First-principles data

r²SCAN+rVV10 gives a neutral Ga-site vacancy in Ga₂TeSe₂ (space group I4₁md) (at the Ga-rich extreme) a formation energy of 2.96 eV.
DFT-r2SCAN gives Rb₃AsO₄(100) (space group Pnma) (terminated by O over 2 Rb, from the bulk band edges) a CBM depth below vacuum of 1.39 eV.
r²SCAN+rVV10 predicts that Ta2WSeS5 (space group Cm) has an E_exfol of 23.6 meV/Å², an E_exf of 74 meV per atom, a monolayer density of states at the Fermi level of 0.52 per eV per atom, a ΔV_vac across the monolayer of 0.13 eV and a monolayer thickness t (top to bottom atomic plane) of 3.27 Å.
r²SCAN+rVV10 predicts that a neutral Mo vacancy in WMoS4 (space group Cmm2) (Mo-rich) has a change in total magnetic moment of 0.0 Bohr magnetons.
DFT-r2SCAN predicts that a (111) slab of Fe₅O₈ (iron oxide) (space group C2/m) (terminated by O over Fe₂O₂, O and Fe) has a site-projected magnetic moment of the outermost Fe atoms of 3.51 Bohr magnetons.
DFT-HSE06 predicts that C on Si's site next to Sc on Si's site in 4H-SiC (space group P63mc) has an E(+1/0) - E_VBM of 0.22 eV, an E_CBM - E(+1/0) of 2.92 eV, an E(0/-1) - E_VBM of 1.12 eV and an E_CBM - E(0/-1) of 2.02 eV.
DFT-r2SCAN predicts that a dilute Sb dopant in B20 MnSi (remark: it replaces Si) has a solution energy at the solubility limit of 1.99 eV and a misfit volume ΔV of 9.3 Å³ per solute atom.
r²SCAN+rVV10 predicts that the (001) surface of Ba2GeSe2S2 (space group P21/m) (ending in Ba over S) has a vertical relaxation of surface barium (negative towards the centre of the slab) of -0.36 Å.
r²SCAN with HSE06 band edges predicts that Cl on O's site in KTaP2O6(P2O7) (space group P212121) (site 4a at 0.1 0.4 0.92) (remark: further charges may be stable) has an E(+1/0) - E_VBM of 3.90 eV and an E_CBM - E(+1/0) of 1.53 eV.
r²SCAN+rVV10 with HSE06 band edges predicts that interstitial H in ordered GaSb₀.₇₅As₀.₂₅ (space group P-43m) (remark: further charges may be stable) has an E(+1/-1) - E_VBM of 0.45 eV and an E_CBM - E(+1/-1) of 0.01 eV.
DFT-r2SCAN predicts that the (001) surface of Sr2HfGeO6 (space group P4/mmm) (ending in SrO over GeO2, from the bulk band edges) has a CBM depth below vacuum of 1.09 eV.
DFT-r2SCAN predicts that Ca₂ScSbO₆(10-1) (space group P2₁/c) (terminated by O over O and O, from the bulk band edges) has an ionization potential (IP) of 6.69 eV.
r²SCAN with HSE06 band edges gives a substitutional Mg impurity at the Y site in YBS₃O₁₂ (space group C2/c) (remark: further charges may be stable) a no. of unpaired e⁻ (charge 0) of 1 and a no. of unpaired e⁻ (charge -1) of 0.00.
r²SCAN with HSE06 band edges gives a substitutional Na impurity at the K site in K₃P₆N₁₁ (space group P4₁32) (equilibrated with the material's decomposition phases, lattice site 8c (0.75, 0.75, 0.75)) a defect formation energy of the 0 charge state for EF at the valence band edge of 0.19 eV.
DFT-r2SCAN predicts that a (100) slab of Mg₂TaN₃ (magnesium tantalum nitride) (space group C2/c) (terminated by MgN over TaN) has a vertical relaxation of surface nitrogen (negative towards the centre of the slab) of -0.11 Å and a vertical relaxation of surface magnesium (negative towards the centre of the slab) of -0.30 Å.
DFT-HSE06 gives a substitutional S impurity at the O site next to interstitial F in baddeleyite-type HfO₂ (remark: S_O–F_i can rearrange into a lower defect; F_i can rearrange into a lower defect) a complex binding energy for (S_O–Fᵢ)• from S_O•• + Fᵢ′ (isolated defects minus complex) of 1.97 eV and a complex binding energy for (S_O–Fᵢ)′ from S_O× + Fᵢ′ (isolated defects minus complex) of 0.54 eV.
r²SCAN+rVV10 gives the (102) surface of Ag2InGaTe4 (space group I-42m) (ending in Ag2InGaTe4 over Ag2InGaTe4) a surface energy of 0.38 J m-2.
r²SCAN with HSE06 band edges predicts that N on O's site in La2MgTiO6 (space group P21/c) (site 4e at 0.26 0.71 0.04, in the growth that favours it most) (remark: further charges may be stable) has a formation energy for EF in the middle of the band gap of 1.51 eV.
DFT-r2SCAN gives a (11-20) slab of Y₃CoAlS₇ (yttrium cobalt aluminum sulfide) (space group P6₃) (terminated by Y over YS, from the bulk band edges) an ionization potential (IP) of 4.40 eV.
r²SCAN+rVV10 gives the (10-11) surface of Hg4ZnTe5 (space group R3m) (ending in Te over Hg, Te, Hg, Te and Zn) a work function of 4.58 eV.
r²SCAN with HSE06 band edges predicts that a substitutional O impurity at the P site in CuSi₂P₃ (space group Cc) (Wyckoff position 4a at (0.12, 0.08, 0.37), chemical potentials most favourable to the defect) has a formation energy for EF in the middle of the band gap of 2.03 eV.
DFT-HSE06 predicts that a substitutional F impurity at the S site in AgNiSbS₃ (space group P2₁2₁2₁) (4a site at (0.16, 0.12, 0.91)) has an E(+1/0) - E_VBM of 0.72 eV, an E_CBM - E(+1/0) of 1.00 eV, an E(0/-1) - E_VBM of 1.52 eV and an E_CBM - E(0/-1) of 0.20 eV.
r²SCAN+rVV10 predicts that a self-trapped hole in MoSeS (space group P-3m1) (remark: no self-trapped carrier was found) has a self-trapping energy EST of 0.00 eV.
DFT-HSE06 predicts that C₆H₄AgN₅(011) (space group P-1) (terminated by H over CH, CH, C and CN, from the bulk band edges) has a CBM depth below vacuum of 2.12 eV.